We ran r2SCAN+rVV10 on the rubidium palladium iodide RbPd2I4 (Pmmm) and found that its volume per atom is 40.5 Å3/atom.
When GdPtIn intermetallic (P-62m) is calculated with r²SCAN, the volume per atom is 22.1 Å3/atom.
When W9Ir9B2 (Imm2) is calculated with GGA-PBE, the volume per atom is 14.3 Å3/atom.
We ran r²SCAN on Al1 F2 H1 O1 (C2/m) and found that its volume per atom is 10.9 Å3/atom.